Simulation summary

| crystal | symmetry | theory | result |
|---|---|---|---|
| tetragonal TcLaSiN | P4/nmm, #129 | r2SCAN meta-GGA | Re εr at 633 nm wavelength 8.1; imaginary part of the relative permittivity at 633 nm 12 |
| NbCoGa5 | P4/mmm | r2SCAN meta-GGA | ρλ product along the least favorable axis 27.2 ×10⁻¹⁶ Ω m² |